First-principles data

r²SCAN+rVV10 with HSE06 band edges run on ScSbSe3 (space group R3m), Sb vacancy, in the growth that favours it most (remark: further charges may be stable) finished: formation energy with Fermi level at valence band top (charge 0) = 0.05 eV, formation energy with Fermi level at valence band top (charge -1) = 0.06 eV, formation energy with Fermi level at valence band top (charge -2) = 0.10 eV, formation energy with Fermi level at valence band top (charge -3) = 0.19 eV
r²SCAN+rVV10 with HSE06 band edges run on Zn2TeSe (space group R3m), Se on Te's site, in the growth that favours it most finished: formation energy with Fermi level at valence band top (charge 0) = 0.02 eV
r²SCAN with HSE06 band edges run on NaCuZrS₃ (space group Cmcm), Mg at the Cu position (MgCu), at the defect's most favorable μ limit (remark: further charges may be stable) finished: formation energy with Fermi level at valence band top (charge +1) = 0.16 eV, formation energy with Fermi level at valence band top (charge 0) = 1.47 eV
r²SCAN with HSE06 band edges run on Pb₆B₁₀O₂₁ (space group P1̄), N at the O position (NO), 2i, frac. coords. 0.26 0.68 0.89, growth conditions minimizing the defect's E_form (remark: further charges may be stable) finished: formation energy with Fermi level at valence band top (charge 0) = 3.02 eV, formation energy with Fermi level at valence band top (charge -1) = 4.79 eV